First-principles data

optB88-vdW on rev-vdW-DF2 geometries predicts that an ordered monolayer of the carboxylic acid C7H5F9O2 (R-COOH → RCOO* + ½ H2, R = 1H,1H,2H,2H-perfluorohexyl) on bare Cu(100) (3.16 molecules per nm², 1 per cell) (remark: this kind of calculation missed its lab check; such changes were mostly too negative; noisy by about 0.05 eV) has a work function change upon coating of 0.65 eV.